methanol on the bare IrO2(110) surface, molecular adsorbate, areal density 0.83 nm⁻² | vdW-DF2 (remark: the thin slab distorts) | shortest interfacial O-Ir bond, adsorbate O to substrate Ir: 2.16 Å
N on O's site with added H near the interface of amorphous SiO2 on amorphous InGaZnO4 (model 2), 3.5 Å from interface 2 on the amorphous InGaZnO4 side | TASK (remark: one site in one model; one charge is only metastable; the glass itself may hold the carrier; the passivant doesn't stay bonded at the defect; includes a wider rearrangement of the stack; an unsure charge correction; its depth differs with its charge; the same calculation in HSE06 missed its lab check) | thermodynamic charge-state transition energy (+6/+4) measured from the valence band top of amorphous InGaZnO4: -0.01 eV | thermodynamic charge-state transition energy (+5/+4) measured from the valence band top of amorphous InGaZnO4: -0.43 eV
H-covered Ge(111) with one H adsorbed on each first-layer Ge atom, recoil ejection of Ge from the surface, kick along the outward normal to Ge, 4 Ge-Ge bonds to the surface, 2.34 Å below the highest atom, 1.25 nm² cell at 0 K, one trajectory at 11.12 eV recoil | r²SCAN molecular dynamics | ΔPE at 80.44 fs: 6.45 eV | ΔPE at 98.04 fs: 7.54 eV | ΔPE at 117.84 fs: 8.33 eV | ΔPE at 144.24 fs: 9.09 eV | ΔPE at 177.24 fs: 9.65 eV
clean monoclinic HfO2(-111) surface, gain peak (mostly the antisymmetric deformation of CH3 bonded to N; the lower in wavenumber of 2 such) in the infrared difference spectrum (after less before, reacting groups only, field normal to the surface, 20 cm-1 line width) of the step SiMe2(NMe2)2 → SiMe2(NMe2)* + NMe2*, in-plane cell area of 1.3 nm² | r²SCAN+rVV10 (remark: such values missed their lab check in r2SCAN+rVV10; the product may have lower forms) | ν̃_harm: 1470 1/cm
0.25 ML O(hcp)/Ru(0001)-(2×2), Br atom (in Br3Ti; bonded to Ti) of reacted TiBr4 (split into Br3Ti (on O and Ru) and Br (on Ru)), coverage 0.99 × 10¹⁴ cm⁻² | r²SCAN ΔSCF on r²SCAN+rVV10 geometries (remark: its lab check passed, but had no case like this; other products may be lower) | binding energy of the Br 3d5/2 photoemission line (zero at the Fermi level, calibrated using one measured line): 68.20 eV
α-AlF3(11-20), reaction Al* + 3 F* + Zn(C2H5)2(g) → Al vacancy + AlF2(C2H5)(g) + ZnF(C2H5)(g) at a top Al atom (originally bonded to 5 F), 1.39 nm² cell | r²SCAN+rVV10 (remark: this method missed its lab check on which materials etch) | overall reaction energy per removed atom: 4.83 eV
CF2 on the bare RuO2(110) surface, molecular adsorbate, areal density 0.85 nm⁻² | vdW-DF2 | shortest interfacial C-O bond, adsorbate C to substrate O: 1.37 Å
beta-Ga2O3 in C2/m, Ti on Ga's site next to interstitial H, charge +1, spin 1/2, on the Ga site with 6 O at a mean 2.00 Å, about C1 symmetry, nucleus: Ti with 6 O at 1.95 to 2.21 Å, part of the defect and with the most spin | HSE (remark: transition-metal guests' couplings missed their lab check; the orbital term is left out, and may be large) | dipolar hyperfine constant T for ⁴⁷Ti (A∥ = a_iso + 2T): 17.8 MHz
amorphous In-Ga oxide (In:Ga = 1:2), Ga atom (bonded to 4 O; 3.32 Å from the defect) at interstitial H (charge -1; as H on metal; nearest metals Ga at 1.5 Å, Ga at 2.5 Å, Ga at 3.0 Å, Ga at 3.1 Å and Ga at 3.3 Å) | LAK on r²SCAN geometries (remark: such values missed their lab check; a learned potential made the glass; usually not the lowest form at this charge) | ⁷¹Ga quadrupolar coupling constant C_Q: 20.8 MHz
MgF2(110), ligand transfer F* + BCl3 → Cl* + BFCl2, which hands Cl to a top Mg atom (originally bonded to 5 F; already with 1 Cl in place of as many F), surface area of 1.58 nm² per cell | RPBE//r²SCAN+rVV10 (remark: not checked against measurements; a state may be metastable) | energy change of reaction at infinite separation of reactants and products, using the lowest-energy form of the surface found: -0.03 eV
aqueous-phase rupture of the Si–Ge linkage in Si(OH)3-GeH3, a cluster mimicking SiGe, by HF2⁻ in the presence of NH4⁺, extra explicit H2O: 3, etchant: 1 mol/L, preassociated, mechanism: associative | ωB97M-V/SMD//B3LYP-D4 (remark: this method missed its lab check; ωB97M-V's barriers for Ge and SiGe are far above those from measured etch rates) | gas-phase electronic contribution to ΔG‡ at 25 °C: -34.0 kJ/mol | ΔΔG‡_solv (continuum model, 25 °C): 8.4 kJ/mol | vibrational zero-point term in the activation Gibbs energy at T = 25 °C: 12.1 kJ/mol | thermal enthalpy contribution to the Gibbs free energy of activation at 25 °C: -2.0 kJ/mol | ΔG‡ − ΔH‡ at 25 °C (entropic term, −TΔS‡): 57.0 kJ/mol
amorphous Ga-Zn oxide (Ga:Zn = 1:5), O atom (bonded to 1 Ga and 3 Zn; 3.58 Å from the defect) at an O vacancy (charge +2; the missing O was bonded to 1 Ga and 3 Zn; nearest metals Zn at 2.0 Å, Zn at 2.4 Å, Zn at 2.6 Å, Ga at 2.6 Å and Zn at 3.0 Å) | HSE06 on r²SCAN geometries (remark: such values missed their lab check; a learned potential made the glass) | ¹⁷O C_Q: 3.89 MHz
nickel monoaluminide in No. 221, silicon diffusion by exchange with a vacancy, initial Si substitution on the Ni sublattice with an Ni vacancy, most stable pair places Si on an Al site, chemical-potential bounds set by the pure elements or zero vacancy formation energy, no other compounds considered | optB86b-vdW on r²SCAN geometries (remark: the same calculation in r2SCAN missed its lab check; an upper bound; diffusion in real samples may be far faster) | diffusion activation energy at the equilibrium vacancy concentration under Ni-rich conditions: 2.88 eV | diffusion activation energy at the equilibrium vacancy concentration under Al-rich conditions: 1.82 eV
monoclinic zirconia, iridium dopant on a zirconium site (Ir_Zr), spin magnetic moments of 1 and 0 μB in charge states 0 and -1, respectively | HISS (remark: the host also self-traps holes; such values missed their lab check) | vertical PL energy, valence band hole captured by the defect at q = -1: 2.21 eV | vertical photoionisation energy for hole release from charge state 0: 3.99 eV
Si-H/NH-terminated β-Si3N4(0001) at 6.0 and 6.0 nm⁻² respectively, etch step (*N)2(*NH)SiH + HF(g) + HF(g) → (*N)2(*NH)SiF + HF(g) + H2(g) (HF replacing H, with a second HF as the proton's relay), simulation cell of 1.50 nm² | r²SCAN+rVV10 | energy of the highest occupied state of the initial slab, referenced to vacuum: -5.15 eV | lowest unoccupied level of the slab relative to the vacuum level before reaction: -0.64 eV | outward dipole moment of the cell at the TS relative to the unreacted surface: -0.32 e Å
a single Al adatom on Si(100)-(2×1), with one OH and one H on each dimer, and every OH on the same side of the row | transition-state theory on rev-vdW-DF2 with r²SCAN+rVV10's prefactor (remark: the same calculation in r2SCAN+rVV10 missed its lab check on barriers; the adatom is only metastable, as it can react with the surface) | adatom hop rate per path along the second-easiest diffusion direction at 25 °C: 0.39 s⁻¹ | adatom hop rate per path along the second-easiest diffusion direction at 100 °C: 190 s⁻¹ | adatom hop rate per path along the second-easiest diffusion direction at 250 °C: 240000 s⁻¹ | adatom hop rate per path along the second-easiest diffusion direction at 400 °C: 1.2e+07 s⁻¹